Simulation summary

r2SCAN+rVV10 gives the Br_Cl defect in Na3CrCl6 (P-31c) (substituted fraction x = 1/24) (remark: doubtful: it includes the strain energy of another functional's geometry) a substitutional energy of 0.44 eV.
LDA gives RhPdNiAl (F-43m) an average DOS within approximately ±0.2 eV of the Fermi level of 1.290 states/eV per atom, a Fermi-surface average of v_F of 1.474 10⁵ m/s, a spin polarization P close to the Fermi level of -48.42 % and a largest local magnetic moment (spin contribution) of 0.434 μB.
r2SCAN predicts that W2B (I4/mcm) has an average DOS within approximately ±0.4 eV of the Fermi level of 0.501 states/eV per atom.
MACE-MPA-0 (machine-learned potential) predicts that PbSn2SSe2 (Fmmm) has an elastic stiffness constant C44 of 9.71 GPa, a polycrystalline Poisson's ratio ν (Hill average) of 0.319, a polycrystalline longitudinal sound velocity of 3.416 km s⁻¹, a polycrystalline transverse sound velocity of 1.763 km s⁻¹ and a Debye temperature Θ_D from the average sound velocity of 194.4 K.
TASK predicts that the (11-20) surface of Ta2Nb2CN3 (P-3m1) (6.1 Å film) has a work function of 3.13 eV.
PBEsol gives the TiPo(10-10) surface (P63/mmc) (film thickness 6.5 Å) a work function of 3.95 eV.
PBEsol gives MnPt4Co2Ni2 (Immm) a formation energy per atom of -0.10 eV/atom.
r2SCAN predicts that the Cd_Al defect in YGa4Al (Pmma) (substituted fraction x = 1/4) (remark: doubtful) has a lattice parameter a of 6.141 angstrom and a b of 4.136 angstrom.
PET-OMat-S (machine-learned potential) gives Bi substituting for Fe in L10 NiFe (P4/mmm) (1 in 16) a substitutional energy of 1.78 eV.
optB88-vdW gives the neutral V_Sb defect (site 2 of 3) in Sr2PtNi3Sb4 (P-4m2) (30 atoms/cell) an average DOS within approximately ±0.4 eV of the Fermi level of 0.601 states/eV per atom.
r2SCAN gives BaNiO2 (P3121) an elastic stiffness constant C33 of 138.9 GPa, an elastic stiffness constant C44 of 41.86 GPa, a largest local magnetic moment (spin contribution) of 1.550 μB, a polycrystalline Poisson's ratio ν (Hill average) of 0.337, a polycrystalline longitudinal sound velocity of 4.921 km s⁻¹ and a polycrystalline transverse sound velocity of 2.440 km s⁻¹.
r2SCAN+SOC gives Sr2Ir4GeSb3 (P-4m2) (remark: doubtful: the average over energy may be far from the value at the Fermi level itself, and can even change the other way) an average DOS within approximately ±0.4 eV of the Fermi level of 0.497 states/eV per atom.
r2SCAN gives Ta substituting for Zr in ZrMo2O8 (C2/m) (1 in 4) (remark: doubtful: it includes the strain energy of another functional's geometry) a substitutional energy of 2.20 eV.
HSE06 gives the CoGe(001) surface (Pnma) (film thickness 9.1 Å) (remark: doubtful: it includes the strain energy of another functional's geometry) a γ_surf of 2.03 J/m^2.
HSE06 predicts that Ge substituting for N in Cu3N (Pm-3m) (1 in 8) has a computed gap between the highest occupied and lowest unoccupied levels of 0.000 eV.
rSCAN gives a neutral Y vacancy (site 2 of 2) in Y3Sc4N7 (Immm) (28-atom cell, from the pure elements) (remark: doubtful: it includes the strain energy of another functional's geometry) an E_form of 9.74 eV.
PET-OMAD-S (machine-learned potential) predicts that the Se_Te defect (site 7 of 7) in MgHg6Te7 (Cm) (substituted fraction x = 1/21) has a substitutional energy of -0.09 eV.
r2SCAN predicts that the Si_Ga defect in Ca3GaO (Pm-3m) (substituted fraction x = 1/7) has a substitutional energy of -0.52 eV.
LDA predicts that a (10-10)-oriented slab of MgNi2In (about 11 Å thick, orientation given in the ordered crystal's axes, with thallium in place of the outermost indium) has an average DOS within approximately ±0.2 eV of the Fermi level of 0.682 states/eV per atom.
WC gives a neutral Li interstitial in half-Heusler NbIrGe (F-43m) (24-atom cell) (remark: doubtful) a total spin moment m_s of the cell of 0.001 μB and a largest local magnetic moment (spin contribution) of 0.000 μB.
r2SCAN predicts that the Bi_Nb defect in C15 NbCo2 (substituted fraction x = 1/8) has a substitutional energy of 1.74 eV.
M06-SX predicts that Cs2CuMnI5Cl (Fmm2) (remark: doubtful: it includes the strain energy of another functional's geometry) has a mixing energy relative to Cs2CuMnCl6 and Cs2CuMnI6 in the I4/mmm structure of 16.34 meV/atom.
HSE06 predicts that Pt3Ge2Si2 (C2/m) (remark: doubtful: it includes the strain energy of another functional's geometry) has a formation energy per atom of -0.56 eV/atom.
HSE06 gives the neutral Ga_i defect in Ga3AlNP3 (P3m1) (32 atoms/cell) a computed gap between the highest occupied and lowest unoccupied levels of 0.000 eV.